First-principles data

With HISS, we obtain for a (1 1 0)-oriented Hf2Au3 surface (space group I4/mmm, No. 139) (slab thickness = 9.8 Å) a DOS near E_F (about ±0.2 eV) of 0.290 states/eV per atom. Calculations on a (0 1 0)-oriented NaO3 surface (space group Imm2, No. 44) (slab thickness = 13.5 Å) with HSE03 yield a DOS near E_F (about ±0.2 eV) of 0.259 states/eV per atom. With DFT (LDA), we obtain for a (11-20) film of Ti2O3 (about 8 Å thick) a DOS near E_F (about ±0.2 eV) of 0.433 states/eV per atom. With r2SCAN+SOC, we obtain for a sheet of Lu2CAt2 (space group P-3m1) (3 layers) a DOS near E_F (about ±0.2 eV) of 0.140 states/eV per atom.